With r²SCAN on HSE06 geometries, we obtain for a C_B center in h-boron nitride (at the measured lattice, charge 0, spin 1/2, about C3v symmetry, nucleus: B with 3 N at 1.44 to 1.45 Å, 4.33 Å from the atom with the most spin, mean of 3 alike) a quadrupole coupling eQVzz/h of ¹¹B of 3.71 MHz and a net spin on the atom (in its Voronoi cell) of 0.007 electrons.